Relaxed structures from a DFT study of CO adsorbed on Si-terminated TaSi2(10-12) precovered with 15.7 Si per nm²

They can include metastable forms and reference structures, such as a clean host or a free molecule. Learned potentials proposed many of the starting structures, and made any amorphous part.

A slab (COSi84Ta27), relaxed in rev-vdW-DF2 with the first 45 atoms held:
113
Lattice="14.3049 0 0 -4.6427 10.6756 0 0 0 25" pbc="T T F"
Si 10.787 1.638 6
Si 6.519 2.264 6.038
Si -0.298 5.197 6
Si 9.74 5.822 6.038
Si 2.923 8.755 6
Si -1.344 9.381 6.038
Si 13.721 0.529 6.488
Si 2.636 4.087 6.488
Si 5.857 7.646 6.488
Ta 8.317 0.564 6.88
Si 4.068 1.101 6.86
Ta 11.538 4.123 6.88
Si 7.289 4.66 6.86
Ta 0.454 7.681 6.88
Si 10.509 8.218 6.86
Ta 0.257 3.004 7.31
Ta 3.478 6.563 7.31
Ta 6.698 10.121 7.31
Ta 1.67 0.107 7.74
Ta 4.891 3.665 7.74
Ta 8.112 7.224 7.74
Si 9.069 3.049 7.759
Si -2.015 6.607 7.759
Si 1.205 10.166 7.759
Si 12.182 1.921 8.132
Si 1.098 5.48 8.132
Si 4.319 9.038 8.132
Si 6.761 2.045 8.581
Si 2.493 2.671 8.62
Si 9.981 5.604 8.581
Si 5.714 6.229 8.62
Si -1.103 9.162 8.581
Si 8.935 9.788 8.62
Si 9.695 0.936 9.069
Si -1.389 4.494 9.069
Si 1.831 8.053 9.069
Si 0.042 1.508 9.442
Si 3.263 5.067 9.442
Si 6.483 8.625 9.442
Ta 4.291 0.971 9.461
Ta 7.512 4.53 9.461
Ta 10.733 8.088 9.461
Ta 10.536 3.411 9.891
Ta -0.548 6.97 9.891
Ta 2.672 10.528 9.891
Ta 11.954 0.517 10.313
Si 5.034 3.454 10.321
Ta 0.862 4.058 10.334
Si 8.268 7.043 10.349
Ta 4.073 7.617 10.324
Si -2.847 10.569 10.297
Si 8.19 2.296 10.685
Si 11.4 5.875 10.675
Si 0.285 9.43 10.683
Si 2.758 2.478 11.166
Si 12.768 3.058 11.236
Si 5.897 5.974 11.198
Si 1.693 6.633 11.196
Si 9.155 9.517 11.211
Si 4.926 10.185 11.199
Si 5.706 1.318 11.606
Si 8.895 4.949 11.642
Si -2.178 8.434 11.654
Ta 0.314 1.354 12.022
Ta 6.738 8.505 12.009
Si 2.456 9.005 12.031
Si 10.407 1.932 12.078
Si -0.715 5.508 12.134
Ta 3.456 4.961 12.152
Ta 3.244 0.257 12.389
Ta 6.522 3.733 12.455
Ta 9.729 7.308 12.604
Ta 11.132 4.497 12.831
Si 12.172 0.292 12.897
Ta 7.937 0.945 12.907
Si 4.471 7.548 12.934
Ta 0.08 8.059 12.872
Si 0.911 3.808 12.957
Si 7.34 6.216 13.211
Si -3.646 9.733 13.15
Si 4.264 2.608 13.285
Si 8.904 3.316 13.482
Si -2.162 6.841 13.624
Si 0.888 10.489 13.697
Si 1.649 6.275 13.81
Si 10.129 0.155 14.092
Si -1.206 3.59 14.233
Si 1.768 1.557 14.306
Si 3.536 9.353 14.326
Si 7.533 8.392 14.533
Si 4.318 5.845 14.618
Si 13.845 0.594 14.656
Si 2.707 3.755 14.655
Si 6.342 2.179 14.862
Si 6.436 4.688 15.009
Si -1.391 10.383 14.989
Si 10.436 6 15.238
Si 9.843 8.826 15.217
Si 10.629 3.597 15.254
Si -1.009 8.077 15.413
Si 1.407 8.653 15.376
Si 8.726 1.892 15.456
Si 8.087 6.278 15.59
Si 5.486 8.998 15.82
Si 12.354 1.949 16.038
Si 1.5 5.27 16.039
Si 5.275 0.319 16.165
Si -0.758 4.71 16.323
Si 3.023 7.013 16.385
Si 10.429 0.557 16.508
Si -2.168 6.595 16.881
C -1.102 3.09 17.431
O -0.955 2.895 18.607

A slab (COSi84Ta27), relaxed in rev-vdW-DF2 with the first 45 atoms held:
113
Lattice="14.3049 0 0 -4.6427 10.6756 0 0 0 25" pbc="T T F"
Si 10.787 1.638 6
Si 6.519 2.264 6.038
Si -0.298 5.197 6
Si 9.74 5.822 6.038
Si 2.923 8.755 6
Si -1.344 9.381 6.038
Si 13.721 0.529 6.488
Si 2.636 4.087 6.488
Si 5.857 7.646 6.488
Ta 8.317 0.564 6.88
Si 4.068 1.101 6.86
Ta 11.538 4.123 6.88
Si 7.289 4.66 6.86
Ta 0.454 7.681 6.88
Si 10.509 8.218 6.86
Ta 0.257 3.004 7.31
Ta 3.478 6.563 7.31
Ta 6.698 10.121 7.31
Ta 1.67 0.107 7.74
Ta 4.891 3.665 7.74
Ta 8.112 7.224 7.74
Si 9.069 3.049 7.759
Si -2.015 6.607 7.759
Si 1.205 10.166 7.759
Si 12.182 1.921 8.132
Si 1.098 5.48 8.132
Si 4.319 9.038 8.132
Si 6.761 2.045 8.581
Si 2.493 2.671 8.62
Si 9.981 5.604 8.581
Si 5.714 6.229 8.62
Si -1.103 9.162 8.581
Si 8.935 9.788 8.62
Si 9.695 0.936 9.069
Si -1.389 4.494 9.069
Si 1.831 8.053 9.069
Si 0.042 1.508 9.442
Si 3.263 5.067 9.442
Si 6.483 8.625 9.442
Ta 4.291 0.971 9.461
Ta 7.512 4.53 9.461
Ta 10.733 8.088 9.461
Ta 10.536 3.411 9.891
Ta -0.548 6.97 9.891
Ta 2.672 10.528 9.891
Ta 11.942 0.518 10.318
Si 5.049 3.459 10.321
Ta 0.861 4.082 10.327
Si 8.275 7.042 10.34
Ta 4.088 7.619 10.344
Si -2.83 10.579 10.299
Si 8.159 2.281 10.686
Si 11.408 5.882 10.678
Si 0.3 9.431 10.684
Si 2.728 2.483 11.186
Si 12.783 3.057 11.159
Si 5.963 6.001 11.223
Si 1.699 6.663 11.185
Si 9.148 9.548 11.211
Si 4.918 10.151 11.245
Si 8.879 4.929 11.612
Si 5.672 1.335 11.661
Si -2.132 8.433 11.654
Si 10.376 1.91 12.048
Ta 3.504 5.013 11.999
Ta 6.768 8.462 12.04
Si 2.46 9.017 12.035
Ta 0.308 1.426 12.091
Si -0.68 5.437 12.14
Ta 3.309 0.23 12.347
Ta 6.484 3.74 12.5
Ta 9.783 7.303 12.533
Ta 11.089 4.449 12.792
Si 12.005 0.206 12.889
Ta 7.913 0.884 12.946
Ta 0.102 8.034 12.906
Si 1.192 3.792 13.032
Si 4.493 7.553 13.001
Si -3.56 9.694 13.13
Si 4.021 2.778 13.32
Si 7.453 6.219 13.323
Si 8.872 3.251 13.416
Si 1.767 6.042 13.693
Si -2.106 6.739 13.659
Si 0.944 10.494 13.667
Si -1.176 3.235 13.768
Si 10.068 0.143 14.295
Si 4.415 5.541 14.395
Si 3.492 9.31 14.41
Si 1.575 1.077 14.456
Si 13.482 0.803 14.602
Si 6.333 2.166 14.827
Si 6.918 8.176 14.8
Si 9.097 8.932 14.795
Si -1.209 9.869 14.847
Si 6.521 4.618 15.047
Si 10.021 6.049 14.952
C -3.066 9.866 15.013
Si 10.478 3.651 15.214
Si 1.694 7.975 15.175
Si 8.647 1.917 15.473
Si 3.112 2.458 15.513
Si -0.558 7.791 15.608
Si 1.608 4.263 15.81
O -3.916 9.188 15.919
Si 12.191 2.118 16.111
Si -0.732 4.04 16.05
Si -2.072 6.05 16.076
Si 2.899 6.171 16.142
Si 7.857 6.271 16.106
Si 5.167 9.091 16.129
Si 4.868 0.813 16.248
Si 10.269 0.701 16.722

A slab (COSi84Ta27), relaxed in rev-vdW-DF2 with the first 45 atoms held:
113
Lattice="14.3049 0 0 -4.6427 10.6756 0 0 0 25" pbc="T T F"
Si 10.787 1.638 6
Si 6.519 2.264 6.038
Si -0.298 5.197 6
Si 9.74 5.822 6.038
Si 2.923 8.755 6
Si -1.344 9.381 6.038
Si 13.721 0.529 6.488
Si 2.636 4.087 6.488
Si 5.857 7.646 6.488
Ta 8.317 0.564 6.88
Si 4.068 1.101 6.86
Ta 11.538 4.123 6.88
Si 7.289 4.66 6.86
Ta 0.454 7.681 6.88
Si 10.509 8.218 6.86
Ta 0.257 3.004 7.31
Ta 3.478 6.563 7.31
Ta 6.698 10.121 7.31
Ta 1.67 0.107 7.74
Ta 4.891 3.665 7.74
Ta 8.112 7.224 7.74
Si 9.069 3.049 7.759
Si -2.015 6.607 7.759
Si 1.205 10.166 7.759
Si 12.182 1.921 8.132
Si 1.098 5.48 8.132
Si 4.319 9.038 8.132
Si 6.761 2.045 8.581
Si 2.493 2.671 8.62
Si 9.981 5.604 8.581
Si 5.714 6.229 8.62
Si -1.103 9.162 8.581
Si 8.935 9.788 8.62
Si 9.695 0.936 9.069
Si -1.389 4.494 9.069
Si 1.831 8.053 9.069
Si 0.042 1.508 9.442
Si 3.263 5.067 9.442
Si 6.483 8.625 9.442
Ta 4.291 0.971 9.461
Ta 7.512 4.53 9.461
Ta 10.733 8.088 9.461
Ta 10.536 3.411 9.891
Ta -0.548 6.97 9.891
Ta 2.672 10.528 9.891
Ta 11.955 0.52 10.327
Si 5.032 3.454 10.319
Ta 0.866 4.063 10.315
Si 8.267 7.043 10.343
Ta 4.075 7.623 10.325
Si -2.848 10.571 10.302
Si 8.188 2.291 10.683
Si 11.398 5.886 10.67
Si 0.286 9.425 10.682
Si 2.754 2.466 11.162
Si 12.774 3.064 11.186
Si 5.894 5.976 11.208
Si 1.713 6.642 11.194
Si 9.157 9.52 11.214
Si 4.929 10.18 11.203
Si 5.709 1.315 11.594
Si 8.882 4.95 11.637
Si -2.185 8.436 11.68
Ta 6.743 8.492 12.007
Si 2.46 9.007 12.039
Ta 0.289 1.381 12.059
Si 10.397 1.914 12.08
Ta 3.442 4.939 12.146
Si -0.715 5.495 12.138
Ta 3.238 0.246 12.398
Ta 6.516 3.73 12.456
Ta 9.741 7.305 12.579
Ta 11.121 4.486 12.798
Si 12.156 0.229 12.926
Ta 7.931 0.941 12.909
Si 1.017 3.834 12.909
Si 4.477 7.589 12.941
Ta 0.092 8.053 12.876
Si 7.351 6.231 13.232
Si -3.675 9.73 13.176
Si 4.279 2.572 13.271
Si 8.891 3.306 13.47
Si -2.17 6.829 13.632
Si 0.881 10.493 13.683
Si 1.565 6.18 13.811
Si -1.176 3.338 13.935
Si 10.124 0.304 14.16
Si 1.789 1.51 14.319
Si 3.571 9.405 14.329
Si 4.319 5.794 14.553
Si 7.423 8.38 14.586
Si 13.785 0.704 14.695
Si 2.767 3.675 14.697
Si 6.317 2.175 14.869
Si 6.427 4.669 15.001
Si -1.402 10.324 15.004
Si 10.65 3.568 15.203
Si 10.349 5.963 15.153
Si 1.414 8.654 15.319
Si 9.734 8.879 15.252
Si -0.987 8.009 15.406
Si 8.684 1.956 15.513
Si 8.023 6.274 15.668
Si 5.432 9.072 15.91
Si 1.416 5.059 16.043
Si 5.277 0.276 16.163
Si 12.44 2.144 16.184
Si -0.823 4.348 16.191
Si 2.859 6.902 16.157
Si 10.435 0.654 16.568
Si -2.125 6.332 16.689
C 4.358 7.785 17.183
O 4.725 7.567 18.298

A slab (COSi84Ta27), relaxed in rev-vdW-DF2 with the first 45 atoms held:
113
Lattice="14.3049 0 0 -4.6427 10.6756 0 0 0 25" pbc="T T F"
Si 10.787 1.638 6
Si 6.519 2.264 6.038
Si -0.298 5.197 6
Si 9.74 5.822 6.038
Si 2.923 8.755 6
Si -1.344 9.381 6.038
Si 13.721 0.529 6.488
Si 2.636 4.087 6.488
Si 5.857 7.646 6.488
Ta 8.317 0.564 6.88
Si 4.068 1.101 6.86
Ta 11.538 4.123 6.88
Si 7.289 4.66 6.86
Ta 0.454 7.681 6.88
Si 10.509 8.218 6.86
Ta 0.257 3.004 7.31
Ta 3.478 6.563 7.31
Ta 6.698 10.121 7.31
Ta 1.67 0.107 7.74
Ta 4.891 3.665 7.74
Ta 8.112 7.224 7.74
Si 9.069 3.049 7.759
Si -2.015 6.607 7.759
Si 1.205 10.166 7.759
Si 12.182 1.921 8.132
Si 1.098 5.48 8.132
Si 4.319 9.038 8.132
Si 6.761 2.045 8.581
Si 2.493 2.671 8.62
Si 9.981 5.604 8.581
Si 5.714 6.229 8.62
Si -1.103 9.162 8.581
Si 8.935 9.788 8.62
Si 9.695 0.936 9.069
Si -1.389 4.494 9.069
Si 1.831 8.053 9.069
Si 0.042 1.508 9.442
Si 3.263 5.067 9.442
Si 6.483 8.625 9.442
Ta 4.291 0.971 9.461
Ta 7.512 4.53 9.461
Ta 10.733 8.088 9.461
Ta 10.536 3.411 9.891
Ta -0.548 6.97 9.891
Ta 2.672 10.528 9.891
Ta 11.951 0.526 10.323
Si 5.033 3.45 10.318
Ta 0.865 4.061 10.319
Si 8.269 7.045 10.346
Ta 4.074 7.626 10.337
Si -2.85 10.568 10.299
Si 8.181 2.294 10.69
Si 11.404 5.881 10.669
Si 0.287 9.423 10.688
Si 2.752 2.462 11.152
Si 12.772 3.074 11.2
Si 5.887 5.973 11.197
Si 1.7 6.65 11.215
Si 9.154 9.521 11.199
Si 4.925 10.185 11.216
Si 5.721 1.301 11.603
Si 8.888 4.958 11.637
Si -2.183 8.425 11.673
Ta 0.285 1.376 12.023
Ta 6.744 8.5 12.007
Si 2.471 9.011 12.047
Si 10.395 1.916 12.07
Si -0.709 5.504 12.134
Ta 3.447 4.943 12.153
Ta 3.245 0.235 12.386
Ta 6.517 3.734 12.447
Ta 9.716 7.32 12.621
Ta 11.128 4.497 12.807
Si 12.152 0.257 12.916
Ta 7.942 0.937 12.924
Si 1.009 3.809 12.912
Ta 0.09 8.059 12.907
Si 4.485 7.57 12.959
Si -3.669 9.742 13.144
Si 4.276 2.58 13.24
Si 7.328 6.22 13.207
Si 8.909 3.313 13.464
Si -2.176 6.84 13.636
Si 0.908 10.488 13.694
Si 1.605 6.201 13.87
Si -1.167 3.395 13.972
Si 10.14 0.241 14.181
Si 1.784 1.534 14.239
Si 3.592 9.37 14.37
Si 4.269 5.825 14.607
Si 7.531 8.427 14.551
Si 13.807 0.74 14.673
Si 2.768 3.662 14.67
Si 6.422 2.337 14.83
Si -1.442 10.217 14.924
Si 6.41 4.774 15.009
Si 10.712 3.528 15.19
Si 10.431 5.92 15.199
Si 1.507 8.431 15.342
Si 9.827 8.947 15.255
Si 8.781 1.962 15.507
Si -0.963 7.94 15.46
Si 8.109 6.323 15.595
Si 5.028 0.734 15.941
Si 5.555 9.101 15.903
Si 1.458 5.062 16.031
Si 12.529 2.187 16.202
Si -0.791 4.417 16.206
Si 2.975 6.83 16.398
Si 10.513 0.68 16.591
C 1.518 9.988 16.69
Si -2.14 6.338 16.845
O 2.275 9.972 17.621

A slab (COSi84Ta27), relaxed in rev-vdW-DF2 with the first 45 atoms held:
113
Lattice="14.3049 0 0 -4.6427 10.6756 0 0 0 25" pbc="T T F"
Si 10.787 1.638 6
Si 6.519 2.264 6.038
Si -0.298 5.197 6
Si 9.74 5.822 6.038
Si 2.923 8.755 6
Si -1.344 9.381 6.038
Si 13.721 0.529 6.488
Si 2.636 4.087 6.488
Si 5.857 7.646 6.488
Ta 8.317 0.564 6.88
Si 4.068 1.101 6.86
Ta 11.538 4.123 6.88
Si 7.289 4.66 6.86
Ta 0.454 7.681 6.88
Si 10.509 8.218 6.86
Ta 0.257 3.004 7.31
Ta 3.478 6.563 7.31
Ta 6.698 10.121 7.31
Ta 1.67 0.107 7.74
Ta 4.891 3.665 7.74
Ta 8.112 7.224 7.74
Si 9.069 3.049 7.759
Si -2.015 6.607 7.759
Si 1.205 10.166 7.759
Si 12.182 1.921 8.132
Si 1.098 5.48 8.132
Si 4.319 9.038 8.132
Si 6.761 2.045 8.581
Si 2.493 2.671 8.62
Si 9.981 5.604 8.581
Si 5.714 6.229 8.62
Si -1.103 9.162 8.581
Si 8.935 9.788 8.62
Si 9.695 0.936 9.069
Si -1.389 4.494 9.069
Si 1.831 8.053 9.069
Si 0.042 1.508 9.442
Si 3.263 5.067 9.442
Si 6.483 8.625 9.442
Ta 4.291 0.971 9.461
Ta 7.512 4.53 9.461
Ta 10.733 8.088 9.461
Ta 10.536 3.411 9.891
Ta -0.548 6.97 9.891
Ta 2.672 10.528 9.891
Ta 11.946 0.517 10.308
Si 5.034 3.458 10.325
Ta 0.855 4.079 10.308
Ta 4.077 7.622 10.328
Si -2.844 10.562 10.294
Si 8.247 7.021 10.355
Si 8.193 2.294 10.697
Si 11.411 5.849 10.701
Si 0.282 9.431 10.677
Si 2.752 2.485 11.16
Si 12.778 3.043 11.163
Si 5.919 5.98 11.223
Si 1.7 6.647 11.196
Si 9.154 9.547 11.181
Si 4.935 10.169 11.199
Si 5.723 1.321 11.586
Si 8.942 4.886 11.593
Si -2.146 8.413 11.611
Si 2.429 9.011 12.012
Ta 0.301 1.389 12.082
Si 10.353 1.92 12.127
Ta 3.442 4.952 12.134
Ta 6.733 8.471 12.104
Si -0.716 5.507 12.158
Ta 3.265 0.26 12.352
Ta 6.526 3.744 12.467
Ta 9.761 7.34 12.509
Si 12.132 0.238 12.867
Ta 7.934 0.956 12.92
Si 1.066 3.87 12.895
Ta 11.139 4.467 12.929
Si 4.393 7.55 12.938
Ta 0.042 8.087 12.906
Si -3.581 9.717 13.151
Si 4.279 2.569 13.267
Si 7.378 6.162 13.296
Si 8.848 3.422 13.642
Si -2.23 6.838 13.688
Si 0.874 10.519 13.686
Si -1.077 3.134 13.809
Si 1.57 6.241 13.821
Si 5.453 10.673 14.088
Si 1.884 1.435 14.345
Si 3.378 9.372 14.293
Si 8.853 8.771 14.527
Si 13.839 0.558 14.557
Si 4.204 5.763 14.605
Si 2.741 3.67 14.707
Si 9.549 5.947 14.731
Si 6.293 2.108 14.9
Si 6.645 7.949 14.869
Si -1.435 10.119 14.893
Si 6.244 4.554 15.012
Si 10.922 3.022 15.138
Si 1.293 8.635 15.322
Si 8.741 1.825 15.469
Si -1.08 7.839 15.563
Si 11.658 5.226 15.658
Si 1.435 5.167 16.04
Si 5.158 0.213 16.148
Si -0.619 3.954 16.068
Si 4.851 8.852 16.146
Si 12.624 1.757 16.223
Si 7.63 6.106 16.153
Si 2.923 7.048 16.244
C 9.963 8.724 16.169
Si 10.411 0.37 16.459
O 10.054 8.81 17.317
